Simulation summary

1. gaseous Lu(OH)3, name: trihydroxolutetium: ωB97X-D3(BJ) zero-point energy 1.010 eV, lowest harmonic wavenumber 62 cm-1, highest harmonic wavenumber 4030 cm-1
2. pentatitanium trisilicide (Ti5Si3) in #193, Co impurity, Δμi ≤ 0 and vacancy E_f ≥ 0 as the only bounds on the rich limits, no limits from other compounds: RPBE on r2SCAN geometries (remark: not checked against measurements) equilibrium activation energy of diffusion as an interstitial, from its most stable site (Ti-rich) 1.11 eV, equilibrium activation energy of diffusion as an interstitial, from its most stable site (Si-rich) 1.33 eV
3. hydroxylated monoclinic HfO2(-111) slab carrying 2.3 bridging and 2.3 terminal OH groups per square nanometer, band of the O-H stretch of OH bonded to Hf (one mode per cell) at the reacting site after the step (O)2HfCl2* + H2O → (O)2HfCl(OH)* + HCl (earlier: HfCl4 binds at O-H and loses Cl as HCl, then the grafted group loses Cl as HCl to another O-H), 1.3 nm² supercell: rev-vdW-DF2 (remark: such values missed their lab check in r2SCAN+rVV10; the product may have lower forms) harmonic wavenumber 3682 cm-1
4. BaPtIn2 in #63, r2SCAN-optimized geometry with lattice parameters a < c < b: LAK + Boltzmann transport with a constant mean free path (remark: the same calculation in r2SCAN missed its lab check; the mean Hall coefficient's sign depends on the scattering that is assumed) ordinary weak-field Hall coefficient at 295 K (negative if electron-like) (field along a) -4.79 ×10⁻¹⁰ m³/C, ordinary weak-field Hall coefficient at 295 K (negative if electron-like) (field along b) 2.55 ×10⁻¹⁰ m³/C, ordinary weak-field Hall coefficient at 295 K (negative if electron-like) (field along c) 0.607 ×10⁻¹⁰ m³/C, ordinary weak-field Hall coefficient at 295 K (negative if electron-like) (averaged over directions) -0.544 ×10⁻¹⁰ m³/C
5. intermediate 1 in the scission of the In-P bond of InP (cluster model In(OH)2(H2O)-PH2) by HCl in an aqueous medium, 3 further explicit waters, etchant at 1 mol/L, its parts already together, a path on which the metal first binds the new group; at this point: with the bond whole and a new group other than water on the metal: ωB97M-V/SMD//B3LYP-D4 In-P Wiberg bond order (bond to the leaving group) 0.93, intrinsic atomic orbital charge on the central In 1.23 e, intrinsic atomic orbital charge on the leaving P -0.24 e, In-Cl Wiberg bond order (new bond) 0.69
6. gas-phase dissociative ionization e⁻ + V(iPr)Cl3 → V(iPr)Cl2⁺ + Cl + 2 e⁻: PBE0-D3(BJ)//ωB97X-D3(BJ) (remark: not checked against measurements) thermochemical threshold energy at 0 K 11.34 eV
7. amorphous In-Ga-Zn oxide (In:Ga:Zn = 1:4:1), Ga atom (neighbours O at 1.84, 1.87 and 1.87 Å; nearest metal In at 3.03 Å; 1.81 Å from the defect) with the most spin in its sphere at an O vacancy (charge +1; the missing O was bonded to 2 Ga and 1 Zn; nearest metals Ga at 1.8 Å, Ga at 1.9 Å, Zn at 2.2 Å, Zn at 3.6 Å and Zn at 3.7 Å): HSE06 on r2SCAN geometries (remark: not checked against measurements; a learned potential made the glass; this method's Ga and In couplings were 30 to 70% too small in two measured radicals; the isotropic part lacks core polarization; this form is never the stable one in HSE06) isotropic ⁶⁹Ga hyperfine coupling 1316 MHz, principal ⁶⁹Ga hyperfine value (smallest in size) 1257 MHz, principal ⁶⁹Ga hyperfine value (middle in size) 1261 MHz, principal ⁶⁹Ga hyperfine value (largest in size) 1429 MHz
8. Ru(CF3C(O)CC(CF3)O)(hfac)(CO)2 adsorbed on Ru(0001), hfac: hexafluoroacetylacetonate: rev-vdW-DF2 shortest bond from adsorbate Ru to surface Ru 2.72 Å, shortest bond from adsorbate C to surface Ru 2.06 Å, shortest bond from adsorbate O to surface Ru 1.99 Å, longest Ru-C bond length within the adsorbate 1.96 Å, longest C-O bond length within the adsorbate 1.42 Å, longest Ru-O bond length within the adsorbate 2.37 Å
9. InGaZnO4 with an amorphous structure, O atom (neighbours Ga at 1.83 Å (which has 4 O), Ga at 1.92 Å (4 O), Zn at 2.12 Å (5 O)), melt-quench model no. 2, without defects, 1 eV smearing, energy calibration from the experimental ZnO peak position: LAK with a full core hole on r2SCAN geometries (remark: not checked against measurements; a learned potential made the glass) peak cross-section of the O K-edge absorption (1st of 3 peaks) 1.13 Mb, peak cross-section of the O K-edge absorption (2nd of 3 peaks) 0.75 Mb, peak cross-section of the O K-edge absorption (3rd of 3 peaks) 0.35 Mb
10. interstitial O in amorphous In-Zn oxide (In:Zn = 1:3), at a site where it rests at charge 0 as a peroxide ion, with O bonded to Zn at 1.95 Å, In at 2.21 Å, and O bonded to Zn at 1.95 Å, Zn at 2.06 Å, Fermi level at the conduction band minimum, against ½O2: HISS (remark: a learned potential made the glass; not checked against measurements, and a related check on crystals missed; one site in one model) formation energy (charge 0) 0.41 eV
11. Al2O3(0001) (α phase, clean surface), ordered monolayer of C6H6O (R-OH → RO* + H*, R = phenyl, H* on a surface anion), 2-molecule cell, 5.11 molecules/nm²: optB88-vdW on rev-vdW-DF2 geometries (remark: not checked against measurements) reaction energy per molecule (from the uncoated surface and the gas, negative if favourable) -2.18 eV
12. the gas-phase dissociative electron attachment e⁻ + SnCl(NH2)2 → SnCl(NH2) + NH2⁻: ωB97M-V//ωB97X-D3(BJ) (remark: not checked against measurements) thermochemical threshold energy at 0 K 0.51 eV